Calculated properties

Compound & Symmetry & Case & Method & Result \\
\hline
Cr5 Ir4 & I4/mmm & - & DFT (PBEsol) & mean density of states in a window of roughly ±0.4 eV centred on E$_{F}$ 1.240 states/eV per atom; highest Γ-point phonon frequency of the simulation cell 273.2 1/cm \\
WNi6Ga & P4/mmm & Al substituting for Ga, 1 in 4 & DFT (r2SCAN) & mean density of states in a window of roughly ±0.4 eV centred on E$_{F}$ 0.707 states/eV per atom \\